* LuIn₃ intermetallic in Pm3̄m, no. 221, on the lattice of LaIn3: PET-OMAD-S (machine-learned potential) bulk modulus B 36 GPa
* BaSnO2Te in P4/mmm: MACE-MPA-0 (machine-learned potential) average volume per atom 23.7 A^3/atom
* ordered Ge₁.₅Si₁.₅N₄ in Imm2, no. 44, -1.5% biaxial strain in the (001) plane: PBE+D3 electron effective mass 0.36 m_e
* cesium lithium tin nitride CsLiSnN₂ in P4̄m2, no. 115: PBEsol (remark: doubtful) mh* (harmonic average over directions) 1.577 m_e
* ordered TiSi₀.₅Ge₀.₅ in Pmmm, no. 47, +1% biaxial strain in the (001) plane: r2SCAN average volume per atom 15.3 A^3/atom
* VSSe, sheet, +1% biaxial strain in its plane: HSE06 (remark: doubtful) IP 6.69 eV
* hcp Lu: PBEsol+SOC D(E) averaged from about 0.2 eV below to about 0.2 eV above EF 1.646 states/eV per atom, Fermi-surface average of vF 2.908 10⁵ m/s
* ordered Hf₀.₂₅Zr₀.₇₅Si in Pm, no. 6, on the lattice of HfTi3Si4: r2SCAN calculated energy gap 0.00 eV